{"formula": "monoclinic HfO₂", "sg": "P2₁/c, monoclinic", "case": "B in an interstitial position, μ_tot(q = +3) = 0 μB, μ_tot(q = +2) = 1 μB, q = +2 in a metastable atomic configuration", "xc": "DD-r²SCAN", "remark": "one charge is never the lowest (negative U); from an extrapolated curve; such values missed their lab check", "Franck–Condon energy EFC in final charge state +2, from the ground-state geometry of initial charge state +3 [eV]": 1.02, "mean number of phonons emitted (Huang–Rhys factor) on relaxing in charge state +2 from the charge +3 geometry": 31}
{"formula": "β-Si3N4", "sg": "P63/m", "case": "C on Si's site next to interstitial H, net spin 1 μB at charge -2 and 0 μB at charge -3, in a metastable form at charge -2", "xc": "hybrid DFT (HSE06)", "remark": "one charge is never the lowest (negative U); such values missed their lab check", "Franck–Condon energy EFC in final charge state -2, from the ground-state geometry of initial charge state -3 [eV]": 1.99, "mean number of phonons emitted (Huang–Rhys factor) on relaxing in charge state -2 from the charge -3 geometry": 51, "accepting-mode phonon energy ħΩ for charge state -2, along the -2/-3 configuration coordinate [meV]": 36, "Franck–Condon energy EFC in final charge state -3, from the ground-state geometry of initial charge state -2 [eV]": 2.50, "mean number of phonons emitted (Huang–Rhys factor) on relaxing in charge state -3 from the charge -2 geometry": 39, "accepting-mode phonon energy ħΩ for charge state -3, along the -2/-3 configuration coordinate [meV]": 62}
{"formula": "Si", "case": "substitutional Mg atom, total magnetic moment 1 μB for q = -1 and 0 μB for q = -2", "xc": "DFT (r2SCAN)", "remark": "such values missed their lab check", "Franck–Condon energy EFC in final charge state -1, from the ground-state geometry of initial charge state -2 [eV]": 0.05, "mean number of phonons emitted (Huang–Rhys factor) on relaxing in charge state -1 from the charge -2 geometry": 2.3, "accepting-mode phonon energy ħΩ for charge state -1, along the -1/-2 configuration coordinate [meV]": 24, "Franck–Condon energy EFC in final charge state -2, from the ground-state geometry of initial charge state -1 [eV]": 0.13, "mean number of phonons emitted (Huang–Rhys factor) on relaxing in charge state -2 from the charge -1 geometry": 4.4, "accepting-mode phonon energy ħΩ for charge state -2, along the -1/-2 configuration coordinate [meV]": 29}